Computed values

a calculation of effective masses (r2SCAN on HSE06's structure, without spin-orbit coupling) run on HfAs2O7 (space group P21/c) finished: holes' distance to the next band at their edge = 0.07 eV
a calculation of effective masses (r2SCAN on HSE06's structure, without spin-orbit coupling) run on Cs₂Zn₃Se₄ (space group Ibam, No. 72) finished: holes' distance to the next band at their edge = 0.02 eV
a calculation of effective masses (r2SCAN on HSE06's structure, without spin-orbit coupling) run on TaSbO₅ (space group Cc, No. 9) finished: holes' distance to the next band at their edge = 0.41 eV